With PBEsol on HSE06 geometries, we obtain for a Ge–C defect pair (Ge(Si)–C(i)) in diamond cubic Si in No. 227 (charge +1, spin 1/2, about Cs symmetry, nucleus: Si with 1 C at 1.85 Å and 3 Si at 2.34 to 2.45 Å, 1.85 Å from the atom with the most spin) (remark: sensitive to the k-mesh; rough, as it's sensitive to the k-mesh; the isotropic part lacks core polarization) an isotropic ²⁹Si hyperfine coupling a of 8.29 MHz and an axial ²⁹Si hyperfine coupling b (A∥ = a + 2b) of 0.76 MHz.
With r2SCAN+rVV10, we obtain for Ce dopant on the Hf site at the 180° (010) domain wall in orthorhombic Pca2_1 HfO2 (locally Pbca boundary, tetragonal motif reversed, polar layers not offset, defect with charge 0 at (0, 0, 0) in the paraelectric parent cell, 53 Å² of boundary per defect, boundary motion via O ions crossing the metal-atom plane) (remark: not checked against measurements) a barrier for the wall to step through the defect (easier direction) of 0.877 eV, a barrier for the wall to step through the defect (harder direction) of 0.933 eV, a highest overall climb for the wall to pass the defect (easier direction) of 0.914 eV, a highest overall climb for the wall to pass the defect (harder direction) of 0.933 eV and a barrier for the same area of wall without the defect of 0.826 eV.
Calculations on Al(EtCp)I2 adsorbed on Al/Ir-terminated IrAl(110) with rev-vdW-DF2 yield a shortest bond from adsorbate Al to surface Ir of 2.44 Å, a shortest bond from adsorbate Al to surface Al of 2.70 Å, a shortest bond from adsorbate C to surface Ir of 2.20 Å, a shortest bond from adsorbate C to surface Al of 2.38 Å, a shortest bond from adsorbate I to surface Ir of 2.78 Å and a longest C-C bond length within the adsorbate of 1.53 Å.
With DFT-r2SCAN, we obtain for polar orthorhombic (Pca21) HfO2 with Mg on 3.12% of the cation sites and compensating vacancies on 1.56% of the O sites ((111) film at -2% biaxial strain, one quasi-random Hf31MgO63 cell, uniform polarization reversal with oxygen crossing the cation planes, through Pbcm) (remark: not checked against measurements) a switching barrier of 158.6 meV per formula unit, an energy of the reversed state relative to the start, with the dopants left in place of 0.9 meV per formula unit and a spontaneous polarization (half the charge switched along c) of 66.5 μC/cm².
With DFT-PBEsol, we obtain for the solute Ag on the (111) surface of Cu in Fm-3m (unreconstructed, with the A step (close-packed, with a square microfacet), on the vicinal (557) surface with terraces 12.4 Å wide, one Ag per 7.6 Å of step, with Ag in place of a top-layer Cu atom at the step's foot) (remark: converged only to about 0.04 eV) a change in the work function from the clean surface's of 0.05 eV.
With DFT-HSE06, we obtain for H_i in a-In-Zn-O (In:Zn = 1:3) (N = 153 atoms, sample 1) (remark: a learned potential made the glass; not checked against measurements; the RPA puts such levels lower in energy) a transition level below conduction band (+1/-1, between each charge's most stable site, counting only the hydride at -1) of -1.14 eV.
With DFT-PBEsol, we obtain for Ta at the Σ13 (431)[-111] symmetric tilt grain boundary in bcc Mo (one solute atom per 1.01 nm²) (remark: only its sign in r2SCAN was checked against measurements) a Rice-Wang change in the work of separation per solute atom (negative if embrittling) (solute left where the cleavage finds it) of 0.20 eV.
Calculations on Fe on Si's site in 3C-SiC in F-43m (with the pure elements as reservoirs) with r2SCAN with HSE06 band edges (remark: not checked against measurements) yield a formation energy with Fermi level in mid gap of 3.76 eV and a most stable charge with Fermi level in mid gap of 0.00 e.
With DFT-r2SCAN, we obtain for a Ga atom (bonded to 4 O; 3.81 Å from the defect) at an O vacancy (charge 0; the missing O was bonded to 1 Ga and 3 Zn; nearest metals Zn at 1.5 Å, Ga at 1.5 Å, Zn at 2.0 Å, Zn at 2.3 Å and Zn at 3.4 Å) in a-InGaZnO (In:Ga:Zn = 1:3:6) (remark: such values missed their lab check; a learned potential made the glass) a quadrupole coupling C_Q of ⁷¹Ga of 16.3 MHz and a field-gradient asymmetry η of 0.28.
With DFT-r2SCAN, we obtain for monoclinic (P21/c) Hf0.25Zr0.75O2 with uncompensated vacancies on 1.56% of the O sites (stress-free, one quasi-random Zr24Hf8O63 cell) (remark: not checked against measurements) a shortest edge of the pseudocubic cell of 5.143 Å, a middle edge of the pseudocubic cell of 5.216 Å and a longest edge of the pseudocubic cell of 5.313 Å.
With LAK on r2SCAN+rVV10 geometries, we obtain for 2H-stacked WSe2 (P63/mmc) in which phosphorus substitutes for 1.56% of the selenium atoms (impurity density 5.0×10²⁰ cm⁻³) (layered crystal in bulk form, neutral dopant superlattice, r2SCAN+rVV10 cell parameters of the undoped host, SOC excluded) (remark: not checked against measurements) a Fermi level below the valence band edge (undoped host with as many holes in rigid bands) of 0.264 eV and a density of states at the Fermi level (undoped host with as many holes in rigid bands) of 4.2e+21 per eV per cm³.
Calculations on the band of the N-N stretch of NH bonded to Al and N (mixed with the skeletal bend at Al bonded to four N; one mode per cell) at the reacting site after the step N2H4(g) → N2H3* + H* (at two bonded surface atoms (bare Al and bare N)) on clean AlN(10-10) (cell area 1.2 nm²) with rev-vdW-DF2 (remark: not checked against measurements; the product may have lower forms) yield an infrared intensity (per cell, field normal to the surface) of 16 km/mol.
Calculations on the gas-phase dissociative ionization e⁻ + NiF(acac) → Ni(acac)⁺ + F + 2 e⁻ (acac: acetylacetonato) with ωB97M-V//ωB97X-D3(BJ) (remark: not checked against measurements) yield a thermochemical threshold energy at 0 K of 11.87 eV.
With r2SCAN + Boltzmann transport with a constant mean free path, we obtain for Pt2CdZn in P4/mmm (r2SCAN structure) (remark: this method missed its lab check) an apparent carrier density from the size of the mean Hall coefficient at 295 K of 4.27 ×10²² cm⁻³ and a Hall mobility at 295 K per nm of mean free path of 1.26 cm²/(V s).
With RPBE-D3//r2SCAN+rVV10, we obtain for H2S adsorbed on dried amorphous SiO2, with strained, exposed Si and 1.4 free OH per nm² (coverage 0.69 per nm², intact) (remark: the same calculation in r2SCAN+rVV10 missed its lab check; one small patch, and a learned potential made the glass; the surface is metastable, as it has a lower form) an adsorption energy (negative if bound) of -0.42 eV.
Calculations on O at a Σ = 13 (31-40)[0001] symmetric tilt GB in hexagonal close-packed Ru (interstitial site of lowest energy, 1 impurity atom per 0.83 nm²) with DFT-r2SCAN (remark: this method missed its lab check) yield a segregation energy from an interstitial site in bulk Ru (negative if bound) of -1.84 eV.